Calculated properties

Calculations on a 4-layer stack of BN in Ab Bc Cb Ba stacking (stacking written from the bottom layer up, anion sites capitalized) with r²SCAN+rVV10 (remark: not checked against measurements) yield a ⟨φ⟩_2 − ⟨φ⟩_1 (layer averages of the electrostatic potential at the atoms, numbered from the lowest layer) of 141.9 mV, a charge transfer (CT) in electrons from lower layer 1 to upper layer 2 of -3.28 ×10¹² cm⁻², a ⟨φ⟩_3 − ⟨φ⟩_2 (layer averages of the electrostatic potential at the atoms, numbered from the lowest layer) of 4.5 mV, a charge transfer (CT) in electrons from lower layer 2 to upper layer 3 of 0.02 ×10¹² cm⁻², a ⟨φ⟩_4 − ⟨φ⟩_3 (layer averages of the electrostatic potential at the atoms, numbered from the lowest layer) of 91.3 mV and a charge transfer (CT) in electrons from lower layer 3 to upper layer 4 of -2.96 ×10¹² cm⁻².
Calculations on a 4-layer WS2 slab in the AbA CaC AcA CaC stacking configuration (stacking written from the bottom layer up, anion sites capitalized) with rev-vdW-DF2 with spin-orbit coupling (remark: not checked against measurements) yield a ⟨φ⟩_2 − ⟨φ⟩_1 (layer averages of the electrostatic potential at the atoms, numbered from the lowest layer) of 67.7 mV, a ⟨φ⟩_3 − ⟨φ⟩_2 (layer averages of the electrostatic potential at the atoms, numbered from the lowest layer) of -0.2 mV and a ⟨φ⟩_4 − ⟨φ⟩_3 (layer averages of the electrostatic potential at the atoms, numbered from the lowest layer) of -8.1 mV.